1. full-Heusler Co2FeSi: TPSS total magnetic moment per atom 1.40 μ_B/atom; vs experimental value: saturation moment per atom = 1.49 μB (at 4.2 or 5 K)
2. spinel mercury chromium sulfide, -1% uniaxial strain along [001]: PBEsol total magnetic moment per atom 0.85 μ_B/atom; vs experimental value: unstrained HgCr2S4 (spinel, Fd-3m): saturation moment per atom = 0.78 μB (in a saturating field, metamagnetic, spiral order in zero field)
3. monoclinic FePO4 (P21/c): r²SCAN total magnetic moment per atom 0.00 μ_B/atom
4. Fe6CoNi5 (P4/mmm), +3% biaxial strain in the (001) plane: PBEsol total magnetic moment per atom 1.69 μ_B/atom